Simulation summary

formula & symmetry & system & theory & remark & result \\
\hline
a (001) superlattice of perovskite SrTiO3 and SrHfO3 & - & 1 and 1 cation planes in turn, stress-free, space group Pc, pseudocubic axes a ≤ b & PBEsol on r²SCAN+rVV10 geometries & this method missed its lab check; its symmetry isn't settled & optical dielectric constant ε_opt (E ∥ a) 5.05; ε_∞ along b 5.05; c-axis electronic dielectric constant 5.20 \\
gaseous Ru(dmp)2 & - & dmp: 3-dimethylaminopropyl & ωB97M(2)//PBE0-D3(BJ) & - & relative energy of the triplet state (singlet = 0) 65.8 kJ mol⁻¹ \\
aqueous equilibrium [Ti(H2O)7]⁴⁺ + F⁻ ⇌ [TiF(H2O)5]³⁺ + 2 H2O & - & - & ωB97M-V/C-PCM//B3LYP-D4 with no outer waters & the same calculation in ωB97M-V/SMD missed its lab check & log10 K_assoc at T = 25 °C 45.8 \\
gaseous In(C5Me5)Me & - & name: methyl(pentamethylcyclopentadienyl)indium & ωB97M-V//ωB97X-D3(BJ) & - & E(cation//cation) − E(cation//neutral) -0.76 eV \\
the aqueous equilibrium [Cu(NH3)2(H2O)4]²⁺ + NH3 ⇌ [Cu(NH3)3(H2O)2]²⁺ + 2 H2O & - & - & LC-ωPBE-D3(BJ)/SMD//B3LYP-D4 with no outer waters & the same calculation in ωB97M-V/SMD missed its lab check; the method's mean absolute error on like measurements is 8.8 log units & log10 K_assoc at T = 25 °C 8.0 \\
reaction Ru(chd)(CO)3* → Ru(cyclo[CH2CHCHCHCHCH])(CO)3* + H* on Al-terminated RuAl(100) & - & chd: 1,3-cyclohexadiene & r²SCAN+rVV10//rev-vdW-DF2 & the same calculation in rev-vdW-DF2 missed its lab check; the barrier may be too low, as DFT didn't follow the whole path & transition-state energy referenced to the vapor-phase reactant -0.46 eV \\
hydroxylated β-Ga2O3(010), with 5.8 terminal OH and 5.8 bridging OH per nm² & - & Si atom (in C3H9Si; bonded to 3 C, and to O of the surface) of the adsorbed product of the step O-H* + SiMe3(NMe2) → O-SiMe3* + HNMe2, coverage 0.73 per nm² & r²SCAN on r²SCAN+rVV10 geometries & the product may have lower forms & initial-state Bader charge of Si (no core hole) 2.90 e; net Bader charge of the core-ionized silicon atom, core-hole charge included 2.21 e; increase in the adsorbate's Bader electron population with the core hole (an overestimate of the charge transfer) 0.23 \\
amorphous indium gallium zinc oxide with an atomic ratio of In:Ga:Zn = 3:1:2 & - & O atom (bonded to 3 In and 1 Zn at 1.99 to 2.20 Å), pristine, quenched model 1 & LAK on r²SCAN geometries & such values missed their lab check; a learned potential made the glass & electric quadrupole coupling constant C_Q of the O-17 nucleus -1.76 MHz \\
LaOsSi3 & I4mm & r2SCAN-optimized geometry & LAK & - & areal ballistic conductance for transport normal to the (001) plane 0.521 ×10¹⁵ S/m²; areal ballistic conductance for transport normal to the (100) plane 0.369 ×10¹⁵ S/m²; areal ballistic conductance for transport normal to the (110) plane 0.356 ×10¹⁵ S/m²; areal ballistic conductance for transport normal to the (101) plane 0.399 ×10¹⁵ S/m²; areal ballistic conductance for transport normal to the (111) plane 0.375 ×10¹⁵ S/m² \\
isolated neutral Co–Sr diatomic system & - & lowest-energy state found, μ > 0 for Sr(δ+) polarity & scalar-relativistic r²SCAN & - & μ(R = 2 Å) 3.75 D; μ(R = 2.2 Å) 4.20 D \\
the reaction Si(CH3)2(N(CH3)2)* → Si(CH3)(N(CH3)2)* + CH3* on Mo(110) & - & - & r²SCAN+rVV10//rev-vdW-DF2 & not checked against measurements & energy change of the surface reaction, each species adsorbed on its own -0.43 eV \\
Nb(110) with 0.8 Cl/nm² on the terrace & - & etch step *NbCl2 + *Cl → NbCl3(g) (the Nb is an adatom, and takes Cl from the terrace), surface area of 1.23 nm² per cell & r²SCAN+rVV10 & not checked against measurements; a higher saddle may lie on the way; the saddle may be that of another motion & kinetic barrier 0.65 eV; reverse activation barrier relative to the adsorbed products 0.05 eV \\